compound; space group; system; method; result
TiIrRhIn; I-4m2; -; hybrid DFT (HSE06); "density of states within about 0.2 eV of the Fermi energy 0.229 states/eV per atom; ⟨vF⟩ 7.940 10⁵ m/s"
CdZrSi2O7; C2; -; hybrid DFT (HSE06); "calculated min. direct gap 5.650 eV; median optical transition energy 12.20 eV"
Ba4SiGe3; Cm; +1.6% uniaxial strain along [010]; DFT (r2SCAN); "largest Ge–ligand distance in the first coordination shell 2.691 Å; mean transverse normal strain -0.278 %"
Cs2Na2HfTe4; C222; -; hybrid DFT (HSE06); average volume per atom 45.2 Å3/atom